Computed values

Crystal  Space group  Case  observed  Theory  Result
Y2Pd5Au5  C2/m  -  -  r2SCAN  volumetric mass density 13.32 g/cm³; decomposition energy (negative if stable) 30 meV/atom; cohesive energy (E_coh) 4.43 eV/atom; total density of states (TDOS) at EF 0.28 per eV per atom
Mg2Ag6Ga  P42/mnm  -  -  LDA  volumetric mass density 8.78 g/cm³; decomposition energy (negative if stable) -4 meV/atom; total density of states (TDOS) at EF 0.27 per eV per atom
tetradymite (Bi2Te2S)  -  -  density 7.237 g/cm³ (tetradymite, natural mineral)  r2SCAN+rVV10  volumetric mass density 7.34 g/cm³; decomposition energy (negative if stable) -8 meV/atom; cohesive energy (E_coh) 2.98 eV/atom
LaSb2  Cmce  -  -  r2SCAN+rVV10  volumetric mass density 6.90 g/cm³; decomposition energy (negative if stable) -10 meV/atom; cohesive energy (E_coh) 4.32 eV/atom; total density of states (TDOS) at EF 0.27 per eV per atom
hexagonal La2O2S  P-3m1  -  density 5.77 g/cm³  r2SCAN  volumetric mass density 5.72 g/cm³; decomposition energy (negative if stable) -121 meV/atom; cohesive energy (E_coh) 6.75 eV/atom
GdIrIn  P-62m  -  -  r2SCAN  volumetric mass density 11.92 g/cm³; decomposition energy (negative if stable) -11 meV/atom; cohesive energy (E_coh) 5.28 eV/atom; total density of states (TDOS) at EF 0.65 per eV per atom
CaHg3Sn  Pm-3m  -  -  r2SCAN  volumetric mass density 9.86 g/cm³; decomposition energy (negative if stable) 46 meV/atom; cohesive energy (E_coh) 1.66 eV/atom; total density of states (TDOS) at EF 0.60 per eV per atom
Sc3Hf4N8  C2/m  -  -  r2SCAN  volumetric mass density 8.77 g/cm³; decomposition energy (negative if stable) 79 meV/atom; cohesive energy (E_coh) 7.02 eV/atom; total density of states (TDOS) at EF 0.11 per eV per atom
double perovskite Ca3WO6  -  -  -  r2SCAN+rVV10  volumetric mass density 5.23 g/cm³; decomposition energy (negative if stable) -50 meV/atom; cohesive energy (E_coh) 6.32 eV/atom
LaNi2Rh3  P6/mmm  -  -  r2SCAN  volumetric mass density 9.78 g/cm³; decomposition energy (negative if stable) 6 meV/atom; cohesive energy (E_coh) 5.29 eV/atom; total density of states (TDOS) at EF 0.94 per eV per atom
B-Nb2O5  C2/c  spin-restricted  Nb2O5 (B, C2/c): density 5.29 g/cm³ (X-ray); Nb2O5 (phase not stated): cohesive energy 6.85 eV per atom (atomization enthalpy at 298 K, from measured heats, thermochemical cycle)  r2SCAN  volumetric mass density 5.22 g/cm³; cohesive energy (E_coh) 6.76 eV/atom
TiTaC2  P-3m1  -  -  r2SCAN  volumetric mass density 9.85 g/cm³; decomposition energy (negative if stable) 53 meV/atom; cohesive energy (E_coh) 7.80 eV/atom; total density of states (TDOS) at EF 0.24 per eV per atom
Cu2InTe3  Cc  -  -  r2SCAN+rVV10  volumetric mass density 6.21 g/cm³; decomposition energy (negative if stable) 2 meV/atom; cohesive energy (E_coh) 3.31 eV/atom; total density of states (TDOS) at EF 0.41 per eV per atom
Y4CoTe  P21/m  -  -  r2SCAN+rVV10  volumetric mass density 5.55 g/cm³; decomposition energy (negative if stable) 51 meV/atom; cohesive energy (E_coh) 4.68 eV/atom; total density of states (TDOS) at EF 0.48 per eV per atom
K3GdBr3Cl3  P21  -  -  r2SCAN+rVV10  volumetric mass density 3.17 g/cm³; decomposition energy (negative if stable) 29 meV/atom; cohesive energy (E_coh) 3.81 eV/atom
BaCaBi3  Pnna  -  -  r2SCAN+rVV10  volumetric mass density 7.66 g/cm³; decomposition energy (negative if stable) 12 meV/atom; cohesive energy (E_coh) 3.27 eV/atom; total density of states (TDOS) at EF 0.24 per eV per atom
ErVO4  I41/a  -  -  r2SCAN  volumetric mass density 6.80 g/cm³; decomposition energy (negative if stable) 23 meV/atom
LiHg2AlTe4  Pmn21  -  -  r2SCAN+rVV10  volumetric mass density 6.11 g/cm³; decomposition energy (negative if stable) 7 meV/atom; cohesive energy (E_coh) 2.58 eV/atom
ordered In0.5Ga0.5O  R32  -  -  r2SCAN  volumetric mass density 6.07 g/cm³; decomposition energy (negative if stable) 167 meV/atom; cohesive energy (E_coh) 4.25 eV/atom
CrSb7As24Te48  Cm  -  -  r2SCAN+rVV10  volumetric mass density 5.91 g/cm³; decomposition energy (negative if stable) 25 meV/atom; cohesive energy (E_coh) 2.74 eV/atom
TaGe  Pnma  -  -  r2SCAN  volumetric mass density 12.72 g/cm³; decomposition energy (negative if stable) 264 meV/atom; cohesive energy (E_coh) 5.95 eV/atom; total density of states (TDOS) at EF 0.66 per eV per atom
BaMg6Ga2  P4/mmm  -  -  r2SCAN  volumetric mass density 3.20 g/cm³; decomposition energy (negative if stable) 15 meV/atom; cohesive energy (E_coh) 2.22 eV/atom; total density of states (TDOS) at EF 0.37 per eV per atom
NbW5  Cmmm  -  -  r2SCAN  volumetric mass density 17.30 g/cm³; decomposition energy (negative if stable) -4 meV/atom; cohesive energy (E_coh) 7.76 eV/atom; total density of states (TDOS) at EF 0.37 per eV per atom
CdAlSbTe  Pmn21  -  -  r2SCAN+rVV10  volumetric mass density 5.11 g/cm³; decomposition energy (negative if stable) 6 meV/atom; cohesive energy (E_coh) 2.96 eV/atom
Sc2Mg3Ru  P4/mmm  -  -  r2SCAN+rVV10  volumetric mass density 3.51 g/cm³; decomposition energy (negative if stable) -2 meV/atom; cohesive energy (E_coh) 3.71 eV/atom; total density of states (TDOS) at EF 0.41 per eV per atom
Bi2SbTe3  P-3m1  -  -  r2SCAN+rVV10  volumetric mass density 7.47 g/cm³; decomposition energy (negative if stable) 7 meV/atom; cohesive energy (E_coh) 2.78 eV/atom; total density of states (TDOS) at EF 0.02 per eV per atom
CoIr7  Fm-3m  -  -  r2SCAN  volumetric mass density 20.90 g/cm³; decomposition energy (negative if stable) 1 meV/atom; cohesive energy (E_coh) 6.82 eV/atom; total density of states (TDOS) at EF 0.76 per eV per atom
BaIrF6  R-3  -  -  r2SCAN  volumetric mass density 6.43 g/cm³; decomposition energy (negative if stable) -118 meV/atom; cohesive energy (E_coh) 4.53 eV/atom
Mg3In2Se6  R3  -  -  r2SCAN+rVV10  volumetric mass density 4.23 g/cm³; decomposition energy (negative if stable) 39 meV/atom; cohesive energy (E_coh) 3.53 eV/atom
TiTaNi6  P-6m2  -  -  r2SCAN  volumetric mass density 10.30 g/cm³; decomposition energy (negative if stable) 11 meV/atom; cohesive energy (E_coh) 5.46 eV/atom; total density of states (TDOS) at EF 0.43 per eV per atom
BaHg  Pm-3m  -  -  r2SCAN  volumetric mass density 7.77 g/cm³; decomposition energy (negative if stable) -46 meV/atom; cohesive energy (E_coh) 1.84 eV/atom; total density of states (TDOS) at EF 0.69 per eV per atom
LiCo2Ge  Fm-3m  -  -  r2SCAN  volumetric mass density 7.61 g/cm³; decomposition energy (negative if stable) 95 meV/atom; cohesive energy (E_coh) 3.80 eV/atom; total density of states (TDOS) at EF 0.33 per eV per atom